Calculated properties

Q: What does DFT-PBEsol give for a neutral Pt monovacancy (site 2 of 3) in rhombohedral Pt₄Th₃ (space group R3̄, no. 148) (28-atom supercell, Th-rich conditions)?
A: The energy of formation is -0.22 eV.

Q: What does r2SCAN+D3(BJ)-ATM give for a neutral Zn self-interstitial in triclinic ZnZr₈N₄ (space group P1̄, no. 2) (vs. pure elements, 26 atoms/cell)?
A: The energy of formation is 1.27 eV.

Task: estimate the DFT-PBEsol result for neutral C in an interstitial position in orthorhombic W₁₃Ta₃ (space group Amm2, no. 38) (32-atom supercell, Ta-rich conditions).
Answer: energy of formation 1.31 eV

Task: estimate the r2SCAN+SOC result for a neutral Ca monovacancy in tetragonal Bi₄GaCa₂ (space group I4/mmm, no. 139) (vs. pure elements, 28 atoms/cell).
Answer: energy of formation 2.21 eV